Computed values

gaseous Fe(CO)3(thf), name: tricarbonyl(tetrahydrofuran)iron
functional: ωB97M-V//ωB97X-D3(BJ)
spin multiplicity of the ground state: 3

gaseous Co(SiH3)(CO)⁺, rearranged, cation of: carbonyl(silyl)cobalt
functional: ωB97M-V//ωB97X-D3(BJ)
remark: spin-contaminated
spin multiplicity of the ground state: 2

gaseous Co(C2H5)Cl2I
functional: ωB97M-V//ωB97X-D3(BJ)
remark: spin-contaminated; a ground state's spin is unsure
ground-state spin multiplicity: 2

gaseous MnCp(CO)2(N2)⁺, cation of: dicarbonyl(cyclopentadienyl)(dinitrogen)manganese
functional: ωB97M-V//ωB97X-D3(BJ)
spin multiplicity of the ground state: 2